DFT results

BeSiN2(100) with a NbSb2(20-1) overlayer by r2SCAN+rVV10 with HSE06 band edges (remark: this method failed a lab check: a barrier's change between two metals on one substrate) -> electron barrier 3.43 eV, hole barrier 3.08 eV
Ag3Sn on top of ZnO(0001) by r2SCAN with HSE06 band edges (remark: this method failed its lab check) -> electron barrier -0.25 eV, hole barrier 2.75 eV
Ni2Ga3 on top of CdZnTe2(001) by r2SCAN with HSE06 band edges (remark: this method failed its lab check) -> electron barrier 0.64 eV, hole barrier 0.84 eV
I4/mmm TiAl3(112) on Fm-3m Cs2PbCl6(100) by r2SCAN+rVV10 with HSE06 band edges (remark: this method failed a lab check: a barrier's change between two metals on one substrate) -> electron barrier 0.48 eV, hole barrier 1.94 eV
Mg2Y on top of AlGaN2(000-1) by r2SCAN with HSE06 band edges (remark: this method failed its lab check) -> electron barrier 1.46 eV, hole barrier 2.73 eV
ScGe on top of 3C-SiC(110) by r2SCAN with HSE06 band edges (remark: this method failed its lab check) -> electron barrier 0.49 eV, hole barrier 1.73 eV
amorphous B0.8Mg0.2O1.4 on InAs by r2SCAN with hybrid band edges (remark: a learned potential made the glass; this method failed its lab check) -> electron barrier 4.958 eV, hole barrier 3.749 eV
TaB2 on top of α-Ga2O3(0001) by r2SCAN with HSE06 band edges (remark: this method failed its lab check) -> electron barrier 0.64 eV, hole barrier 3.98 eV